Simulation summary

- amorphous InGaZnO4, O atom (bonded to 1 In, 1 Ga and 2 Zn; 2.92 Å from the defect) at an O vacancy (charge 0; the missing O was bonded to 2 In and 2 Ga; nearest metals In at 1.6 Å, Ga at 2.0 Å, Ga at 2.4 Å, In at 2.6 Å and Zn at 2.9 Å): r2SCAN (remark: such values missed their lab check; a learned potential made the glass) nuclear quadrupole coupling constant C_Q of ¹⁷O -1.60 MHz, η$_{Q}$ 0.63